Computed values

MoRu2Co (P-6m2), (11-20) surface, 6.7 Å film by WC (remark: doubtful: it includes the strain energy of another functional's geometry) => surface energy σ 3.0 J/m^2
Mg3Si2 (P43212), (100) surface, 5.2 Å film by DFT-PBEsol => surface energy σ 0.8 J/m^2
monoclinic Au₆Ag₅Sn (C2/m), (010) slab, 8.7 Å thick film by DFT-r2SCAN => surface energy σ 1.0 J/m^2
tetragonal Ti₄CuZn (P4/mmm), (110) slab, 4.1 Å thick film by DFT-HSE06 (remark: doubtful: it includes the strain energy of another functional's geometry) => surface energy σ 2.0 J/m^2
La2Pd6Sn (P-3m1), (10-11) surface, 11.6 Å film by mBEEF (remark: doubtful: it includes the strain energy of another functional's geometry) => surface energy σ 1.0 J/m^2
rhombohedral Mg₃TiRh₄ (R3̄m), (101̄0) slab, 5.0 Å thick film by DFT (LDA) (remark: doubtful: it includes the strain energy of another functional's geometry) => surface energy σ 2.4 J/m^2
beta-beryllium nitride, (101̄0) slab, 9.8 Å thick film by r2SCAN+D3(BJ)-ATM => surface energy σ 2.1 J/m^2
trigonal PtSbSe (P3m1), (112̄0) slab, 3.9 Å thick film by DFT-HSE06 (remark: doubtful: it includes the strain energy of another functional's geometry) => surface energy σ 0.5 J/m^2
rhombohedral CoPt₂Al₄ (R3̄m), (101̄1) slab, 10.7 Å thick film by DFT-PBEsol => surface energy σ 2.0 J/m^2
monoclinic Sc₃Hf₂N₄ (C2/m), (001) slab, 20.2 Å thick film by vdW-DF2 (remark: doubtful: it includes the strain energy of another functional's geometry) => surface energy σ 1.7 J/m^2
orthorhombic NbAu₂ (Cmcm), (001) slab, 12.0 Å thick film by PET-MAD-S 1.6 (machine-learned potential) => surface energy σ 1.3 J/m^2
orthorhombic IrIn₃ (Cmcm), (010) slab, 9.6 Å thick film by optPBE-vdW (remark: doubtful: it includes the strain energy of another functional's geometry) => surface energy σ 0.8 J/m^2
K2Ti2O5 (C2/m), (010) surface, 3.8 Å film by DFT-HSE06 => surface energy σ 0.5 J/m^2
MnFe2Ni (P3m1), (11-20) surface, 3.7 Å film by MEAM (force field) => surface energy σ 2.1 J/m^2
cubic Mg₂Sc₆O (Fm3̄m), (111) slab, 5.2 Å thick film by DFT-r2SCAN => surface energy σ 1.3 J/m^2
orthorhombic TiCo (Pnma), (100) slab, 7.8 Å thick film by HISS (remark: doubtful: it includes the strain energy of another functional's geometry) => surface energy σ 2.6 J/m^2